* 4H-SiC(0001):H (one Si–H bond per topmost Si), reaction Si-H* + Hf(MeCp)2Me(OMe) → Si-Me* + HfH(MeCp)2(OMe) (Hf(MeCp)2Me(OMe) = methoxo(methyl)bis(methylcyclopentadienyl)hafnium), A = 0.98 nm² per cell: r²SCAN+rVV10 (remark: on the hexagonally stacked one of this polytype's two terraces) length of the new Si-C bond in the product 1.87 Å